Computed values

According to ωB97X-D3(BJ), gaseous CH2NHMe⁻ (singlet, anion of: methylaminomethyl radical) (remark: more diffuse functions might bind the anion more; the ion is at best metastable) has a Hirshfeld charge on the CH2 group of -0.65 e, a Hirshfeld charge on the NH group of -0.22 e and a Hirshfeld charge on the CH3 group of -0.13 e.
At the ωB97X-D3(BJ) level, gaseous CH2SH (name: sulfanylmethyl radical) shows a Hirshfeld charge on the CH2 group of -0.06 e, a Hirshfeld charge on the SH group of 0.06 e, a Hirshfeld spin population on the CH2 group of 0.73 and a Hirshfeld spin population on the SH group of 0.27.
According to ωB97X-D3(BJ), gaseous CH2=C=O⁺ (doublet, cation of: ketene) has a Hirshfeld charge on the CH2 group of 0.49 e, a Hirshfeld charge on the C atom that bears no H of 0.42 e, a Hirshfeld charge on the O atom of 0.09 e, a Hirshfeld spin population on the CH2 group of 0.68, a Hirshfeld spin population on the C atom that bears no H of 0.12 and a Hirshfeld spin population on the O atom of 0.20.
According to ωB97X-D3(BJ), gaseous CH2CHO (name: vinoxy radical) has a Hirshfeld charge on the CH2 group of 0.11 e, a Hirshfeld charge on the CH group of 0.13 e, a Hirshfeld charge on the O atom of -0.23 e, a Hirshfeld spin population on the CH2 group of 0.69, a Hirshfeld spin population on the CH group of 0.02 and a Hirshfeld spin population on the O atom of 0.30.
According to ωB97X-D3(BJ), gaseous CH2CN (name: cyanomethyl radical) has a Hirshfeld charge on the CH2 group of 0.15 e, a Hirshfeld charge on the C atom that bears no H of 0.06 e, a Hirshfeld charge on the N atom of -0.21 e, a Hirshfeld spin population on the CH2 group of 0.69, a Hirshfeld spin population on the C atom that bears no H of -0.01 and a Hirshfeld spin population on the N atom of 0.32.